First-principles data

r2SCAN gives a Mo(i) center in ordered Mg0.5Zn0.5O (Pmc2_1) (an ordered alloy) (remark: the spin is unsure; a lower state may be missing; the guest may have taken a host atom's site; this charge state isn't settled) a local moment on the Mo atom (charge +4, in its PAW sphere) of 1.37 μB.